Calculated properties

When ZrSi2C3 (Imm2, No. 44) (uniaxial strain ∥ [010]: -3%) is calculated with PBEsol (remark: without LO-TO splitting), the highest zone-center phonon is 786 cm⁻¹.
We ran HSE06 on Ag2CdSiSe4 (I-42m, No. 121) (uniaxial strain ∥ [001]: +1%) (remark: without LO-TO splitting) and found that its highest zone-center phonon is 419 cm⁻¹.
When Ta4CuAg2 (Cmmm, No. 65) is calculated with PET-OMat-S (machine-learned potential) (remark: without LO-TO splitting), the highest zone-center phonon is 310 cm⁻¹.
We ran PBEsol on ScAg2Zn (Fm-3m) (remark: without LO-TO splitting) and found that its highest zone-center phonon is 226 cm⁻¹.
We ran EAM (force field) on TiPtAl (P63/mmc, No. 194) (remark: without LO-TO splitting) and found that its highest zone-center phonon is 309 cm⁻¹.
When TiTaNb2 (F-43m, No. 216) is calculated with PBEsol (remark: without LO-TO splitting), the highest zone-center phonon is 213 cm⁻¹.
When Zr6InGa2N3 (C2/m, No. 12) is calculated with MACE-MPA-0 (machine-learned potential) (remark: without LO-TO splitting), the highest zone-center phonon is 416 cm⁻¹.
When InAlPSb (R3m, No. 160) (uniaxial strain ∥ [1-100]: +1.2%) is calculated with MACE-MPA-0 (machine-learned potential) (remark: without LO-TO splitting), the highest zone-center phonon is 403 cm⁻¹.
When Pt2CuGa (P4/mmm, No. 123) is calculated with PET-OMat-S (machine-learned potential) (remark: without LO-TO splitting), the highest zone-center phonon is 203 cm⁻¹.
When TiSi3C4 (Pmm2, No. 25) (ε_biax = -0.5% in the (001) plane) is calculated with r²SCAN+D3(BJ)-ATM (remark: without LO-TO splitting), the highest zone-center phonon is 854 cm⁻¹.
We ran r2SCAN on CaMg5Se6 (C2/m, No. 12) (at a pressure of 4 GPa) (remark: without LO-TO splitting) and found that its highest zone-center phonon is 336 cm⁻¹.
We ran SevenNet-l3i5+D3(BJ) (machine-learned potential) on SiCl4 (silicon tetrachloride) (I-42m, No. 121) (remark: without LO-TO splitting) and found that its highest zone-center phonon is 560 cm⁻¹.
We ran EAM (force field) on TiTaAl2 (P2/m) (remark: without LO-TO splitting) and found that its highest zone-center phonon is 282 cm⁻¹.
We ran PBEsol on MgZn2O3 (P-3m1, No. 164) (remark: without LO-TO splitting) and found that its highest zone-center phonon is 559 cm⁻¹.
When Sc3W2Se (Immm) is calculated with PBEsol (remark: without LO-TO splitting), the highest zone-center phonon is 390 cm⁻¹.
We ran BEEF-vdW on vanadium dioxide(R) (at a pressure of 10 GPa) (remark: without LO-TO splitting) and found that its highest zone-center phonon is 711 cm⁻¹. When VO2 (low-temperature phase, P21/c) at ambient pressure is measured, the highest zone-centre phonon is 710 cm⁻¹ (infrared-active, E perpendicular to a_m, infrared spectroscopy).